DFT results

| Crystal | Case | Theory | Remark | Arrhenius E_a for molecular desorption at 250 °C [eV] | lg(k_des/s⁻¹), molecular desorption, T = 150 °C | lg(k_des/s⁻¹), molecular desorption, T = 250 °C | lg(k_des/s⁻¹), molecular desorption, T = 350 °C | lg(k_des/s⁻¹), molecular desorption, T = 450 °C |
|---|---|---|---|---|---|---|---|---|
| amorphous HfO₂ surface with an OH density of 6.7 nm⁻² | H2O adsorbed on a full inhibitor layer of ethanethiol (bound by EtSH + OH* → C2H5S* + H2O; 3.3 per nm²), in-plane cell area 1.19 nm² | transition-state theory on HSE06-D3(BJ)//r2SCAN+rVV10 | r2SCAN+rVV10 missed its lab check on layers' densities and losses; one patch of a glass that a learned potential made; the reference surface relaxed to a lower form | 0.49 | 10.1 | 11.2 | 12.0 | 12.5 |